Calculated properties

According to LDA on r²SCAN+rVV10 geometries, a substrate-free Hf0.5Zr0.5O2 film 6 cation layers thick, cut parallel to the (001) plane of the tetragonal P42/nmc crystal (1 NH-for-O substitution(s) per 26 Å² surface cell on each side, layer-by-layer Hf/Zr ordering, indices of the 3.6 × 3.6 × 5.2 Å bulk cell) (remark: not checked against measurements; it may have no barrier to the lower form; only metastable) has a surface energy γ (mean of both faces, relative to the crystal and free NH3 and H2O at 0 K) of 2.29 J m⁻² and a relative energy (references: monoclinic P21/c bulk, free NH3 and free H2O, 0 K) of 695.3 meV per cation.